First-principles data

crystal  symmetry  system  functional  remark  lowest charge at which the defect is stable [e]
rutile GeO2  P42/mnm  vacancy of Ge next to a vacancy of O  HSE06 hybrid DFT  v_Ge–v_O can rearrange into a lower defect; shallow levels aren't counted  -2
monoclinic HfO2  P21/c, #14  tin–magnesium complex (SnHf–MgHf)  HSE06 hybrid DFT  shallow levels aren't counted  -4
monoclinic ZrO2  P21/c  Ca on Zr's site next to Hf on Zr's site  HSE06 hybrid DFT  shallow levels aren't counted  -2
HfZrO4  Pc  W on Hf's site, an ordered alloy  HSE06 hybrid DFT  some electrons of W_Hf(-6) may be the host's own; W_Hf(-6) may not be converged; the host may rearrange around W_Hf(-6); shallow levels aren't counted  -6